Calculated properties

When MgIn2Se2S2 (R-3m) is calculated with the study of doping limits (r²SCAN+rVV10, against HSE06's band edges), the CBM energy minus n-type Fermi-level pinning energy is -0.21 eV, the VBM-referenced Fermi energy at the hole-doping limit is 1.48 eV and the doping limit (lesser of n-type and p-type) is -0.21 eV.

When a neutral N vacancy in La6Ge3N2 (I4/mmm) is calculated with r2SCAN, the total magnetic moment change ΔM upon vacancy formation is 0.00 μ_B.

When AuSeO3 (P-1) (start: r²SCAN) is calculated with G₀W₀@r²SCAN, the smallest vertical quasi-particle gap at the G₀W₀ level with an r²SCAN reference is 3.22 eV and the r2SCAN-based G0W0 direct–fundamental gap difference is 0.10 eV.

When Ba1 Ga2 I6 (P42/m) is calculated with r²SCAN+rVV10, the computed bandgap energy is 2.8 eV.